Computed values

compound; symmetry; system; functional; remark; result
Li3Zn2B2O5(BO3); Cm; -; HSE06; -; calculated E_g^dir 5.56 eV
hexagonal LiCaBi; P-62m; -; HSE06; -; V/N 26.5 Å³ per atom
Eu(PF6)Cl; P4/nmm; -; r2SCAN+rVV10; the magnetic order is undecided; net magnetic moment μ 0.78 μ_B/atom
orthorhombic Eu2IrPt; Amm2; -; r2SCAN+U, with Eu²⁺ and U = 5 eV; -; "bottom of the unoccupied 4f states (r2SCAN+U) 9.4 eV; top of the occupied 4f states (r2SCAN+U) -0.7 eV"
tetragonal Li2TiBO5; P4/nmm; -; r2SCAN; -; E_f -2.51 eV per atom
NaGeCl3; Pnma; -; r2SCAN+rVV10; -; calculated E_g 4.08 eV
tetragonal NiRhHg4; P4/mmm; -; r2SCAN; -; calculated E_g 0.00 eV
monoclinic Sc7Mg3Zr2Si8; P2/m; -; r2SCAN; -; net magnetic moment μ 0.03 μ_B/atom
VPtSi; Pnma; no spin; r2SCAN; -; "modulus of elasticity in shear 78 GPa; elastic modulus 209 GPa"
spinel Ni2CoO4; Fd-3m; -; r2SCAN; -; net magnetic moment μ 0.14 μ_B/atom
orthorhombic Fe2SiP; Pmn21; spin polarisation off; r2SCAN; -; E_f -0.28 eV per atom
TlCdO2Cl; C2/m; -; HSE06; -; V/N 19.1 Å³ per atom
Co3InSnGe; Cmmm; -; r2SCAN; -; E_f 0.08 eV per atom
triclinic W3S16; P1; -; r2SCAN+rVV10; -; "mass per unit volume 4.11 g cm⁻³; E_compound − E_competing phases 57 meV/atom; cohesion energy 4.29 eV per atom"
monoclinic Na5Zr2F13; C2/m; -; r2SCAN; -; K_0 51 GPa
orthorhombic NbNI; Pmmn; -; r2SCAN+D3; -; E_f -0.92 eV per atom
hexagonal Tl3TaS4; P63; -; r2SCAN; -; E_f -0.80 eV per atom
orthorhombic AsF3 (arsenic(III) fluoride); Pna21; -; HSE06; -; calculated E_g 6.77 eV
triclinic C4Cl4; P-1; -; r2SCAN+rVV10; -; V/N 20.0 Å³ per atom
monoclinic ordered K0.5Li0.5FeO2; P21; -; r2SCAN; -; V/N 14.5 Å³ per atom
orthorhombic RbNi4O8; Cmcm; -; r2SCAN+rVV10; the magnetic order is undecided; "largest site-resolved magnetic moment 0.79 μB; magnetic polarization J 0.06 T; magnitude of the spin polarization at the Fermi level 29 %"
GdPtBi; F-43m; -; HSE06; -; calculated E_g 0.00 eV
Y2MgSi2; P4/mbm; -; r2SCAN; -; "mass per unit volume 3.94 g cm⁻³; E_compound − E_competing phases -66 meV/atom; cohesion energy 4.64 eV per atom; density of states at the Fermi level 0.29 per eV per atom"
RbLiCd3S4; R3m; -; PBEsol, Reuss's bound at 300 K; -; PBEsol Reuss bulk modulus K_R at 300 K 43.9 GPa